First-principles data

DFT (PBEsol) run on KO3Br in R3m, (11-20) surface, 14.8 Å film finished: E_vac − E_CBM = 2.59 eV
DFT (PBEsol) run on ordered Mg0.2Hg0.6Zn0.2Te in Imm2, (100) surface, 4.5-Å-thick slab finished: E_vac − E_CBM = 3.70 eV
hybrid DFT (HSE06) run on GaAl3As3Bi in R3m, (11-20) surface, 10.3-Å-thick slab finished: E_vac − E_CBM = 4.10 eV
PBE0@PBE run on delta-GaSe, 2D sheet, 3 layers thick finished: E_vac − E_CBM = 3.43 eV; vs measured: GaSe (phase not stated): electron affinity 3.35 eV
DFT (PBE) run on Hf3S4Se2, sheet finished: E_vac − E_CBM = 5.02 eV
DFT (r2SCAN) run on zinc-blende CuCl in F-43m, (110) surface, 7.5-Å-thick slab finished: E_vac − E_CBM = 3.45 eV
DFT (PBE) run on Ge3SSeTe in P3m1, (11-20) surface, 7.9-Å-thick slab finished: E_vac − E_CBM = 3.98 eV
DFT (r2SCAN) run on zinc-blende AlP in F-43m, (110) surface, 5.8 Å film finished: E_vac − E_CBM = 5.16 eV